Calculated properties

When AlNb$_3$C (Pm$\bar{3}$m) is calculated with N12, the mean atomic volume is 15.4 Å³/atom. When ZnTi$_2$N MAX phase is calculated with AM05, the mean atomic volume is 12.8 Å³/atom.